DFT results

Q: What does HSEsol give for cubic perovskite rubidium zinc fluoride?
A: The theoretical band gap E_g is 6.11 eV.

Q: What does GW (G₀W₀@PBE) give for hexagonal tungsten disulfide (WS2) in P63/mmc, hexagonal (+1.2% uniaxial strain parallel to [11-20])?
A: The theoretical band gap E_g is 1.34 eV.
In experiments on unstrained WS2 (2H, P63/mmc), the band gap is 1.3 eV (indirect).

Q: What does r2SCANh give for cubic Ca3AsBi in Pm-3m, cubic?
A: The theoretical band gap E_g is 0.83 eV.

Task: estimate the HSE06@PBE result for trigonal W2Mo2Se3Te5 in P3m1, trigonal (+0.8% biaxial strain parallel to (0001)) (remark: doubtful: the step to a band edge, which was taken from another method's bands, may not hold here).
Answer: theoretical band gap E_g 0.70 eV